Calculated properties

GaAlMgSe4 in P222, 3/3 SL
functional: HSE06 hybrid DFT
formation energy: -1.0 eV per atom

GaAlNi2Fe4 in P-4m2, 2/2 SL
functional: DFT (PBEsol)
density of states within about 0.4 eV of the Fermi level: 0.704 states/eV per atom
spin polarisation near the Fermi level: -26.99 %
largest spin moment on one atom: 2.585 μB
magnetocrystalline anisotropy (positive for an easy axis): 0.001 meV/atom
magnetocrystalline anisotropy per volume (positive for an easy axis): 0.009 MJ/m³
orbital moment of the most magnetic element: 0.041 μB